a-InGaZnO4 functionalized with OH at 6.9 groups/nm², surface Zn atom (bonded to 4 O; 2.5 Å below the adsorbate-free surface's top heavy atom) beside intact adsorbed SiMe2(NMe2)2, surface concentration Γ = 0.86 nm⁻² by PBEsol ΔSCF on r2SCAN+rVV10 geometries (remark: its lab check passed, but had no case like this; one small patch, and a learned potential made the glass; the surface is metastable, as it has a lower form; its calibration, in a metal, may not carry over; a bond of the surface opens) -> zinc 2p3/2 ionisation energy referred to the adsorbate-free surface's vacuum level after calibration against a single measured line 1025.73 eV
hydroxylated wurtzite ZnO(0001), with 5.6 bridging OH per nm², surface Zn atom (bonded to 4 O; 1.2 Å below the adsorbate-free surface's top heavy atom; one of 2 alike) beside the adsorbed product of the step O-H* + ZnEt2 → O-ZnEt* + C2H6, coverage 0.92 per nm² by PBEsol ΔSCF on r2SCAN+rVV10 geometries (remark: its lab check passed, but had no case like this; the slab has an unscreened polarization field; the slab's own field lowers the top's lines by roughly 0.2 eV against the substrate's; its calibration, in a metal, may not carry over; the product may have lower forms) -> zinc 2p3/2 ionisation energy referred to the adsorbate-free surface's vacuum level after calibration against a single measured line 1024.33 eV